DFT results

When Ta2NbS6 (space group C2/m) is calculated with r2SCAN+rVV10, the quadrupole coupling size (Nb) is 46.7 MHz and the highest NQR line (Nb) is 7.60 MHz.
We ran DFT (r2SCAN) on Pd3Bi2As (space group Cmc21, #36) and found that its quadrupole coupling size (As) is 46.5 MHz and its highest NQR line (As) is 23.5 MHz.
When CsAlP2O7 (space group P21/c, #14) is calculated with DFT (r2SCAN), the quadrupole coupling size (Al) is 2.60 MHz and the highest NQR line (Al) is 0.769 MHz.
When TaV2PtN (space group P4/mmm, #123) is calculated with DFT (r2SCAN), the quadrupole coupling size (V) is 6.75 MHz, the highest NQR line (V) is 1.40 MHz, the field gradient Vzz (N) is -0.18 ×10²¹ V/m², the field gradient's asymmetry (N) is 0.25, the quadrupole coupling size (N) is 0.087 MHz and the highest NQR line (N) is 0.071 MHz.
We ran DFT (r2SCAN) on VMo2NiP4 (space group P-3m1, #164) and found that its quadrupole coupling size (Mo) is 1.64 MHz, its highest NQR line (Mo) is 0.492 MHz, its field gradient Vzz (Ni) is -2.34 ×10²¹ V/m², its field gradient's asymmetry (Ni) is 0.02, its quadrupole coupling size (Ni) is 9.16 MHz and its highest NQR line (Ni) is 4.58 MHz.
When HfZr3Ni2 (space group Fmm2) is calculated with DFT (r2SCAN), the quadrupole coupling size (Ni) is 5.20 MHz and the highest NQR line (Ni) is 2.92 MHz.
We ran r2SCAN+rVV10 on BaAg2BiP (space group P4/nmm, #129) and found that its quadrupole coupling size (Bi) is 560 MHz, its highest NQR line (Bi) is 93.4 MHz, its field gradient Vzz (P) is 2.28 ×10²¹ V/m² and its field gradient's asymmetry (P) is 0.00.
When LaCuGaAl2 (space group Imm2, #44) is calculated with DFT (r2SCAN), the quadrupole coupling size (Cu) is 1.51 MHz, the highest NQR line (Cu) is 0.772 MHz, the field gradient Vzz (Ga) is 5.01 ×10²¹ V/m², the field gradient's asymmetry (Ga) is 0.98, the quadrupole coupling size (Ga) is 20.7 MHz and the highest NQR line (Ga) is 11.9 MHz.